Calculated properties

scalar-relativistic r2SCAN run on neutral Si atom interacting with a neutral Cu atom in vacuum, lowest electronic state found, the interaction energy over the bare nuclei's repulsion (remark: not checked against measurements) finished: screening function at r = 1.8 Å = -0.000467, screening function at r = 2 Å = -0.000845
scalar-relativistic r2SCAN run on neutral Rb atom interacting with a neutral Ru atom in vacuum, lowest electronic state found, the interaction energy over the bare nuclei's repulsion (remark: not checked against measurements) finished: screening function at r = 2.2 Å = 2.67e-05, screening function at r = 2.4 Å = -2.88e-05, screening function at r = 2.6 Å = -7.15e-05
scalar-relativistic r2SCAN run on neutral Na atom interacting with a neutral Cs atom in vacuum, lowest electronic state found, the interaction energy over the bare nuclei's repulsion (remark: not checked against measurements) finished: screening function at r = 1.2 Å = 0.00730, screening function at r = 1.3 Å = 0.00574, screening function at r = 1.4 Å = 0.00453, screening function at r = 1.5 Å = 0.00357, screening function at r = 1.6 Å = 0.00279, screening function at r = 1.8 Å = 0.00168
scalar-relativistic r2SCAN run on neutral Sr atom interacting with a neutral Xe atom in vacuum, lowest electronic state found, the interaction energy over the bare nuclei's repulsion (remark: not checked against measurements) finished: screening function at r = 0.35 Å = 0.0958, screening function at r = 0.4 Å = 0.0751, screening function at r = 0.45 Å = 0.0603, screening function at r = 0.5 Å = 0.0497, screening function at r = 0.6 Å = 0.0349, screening function at r = 0.7 Å = 0.0242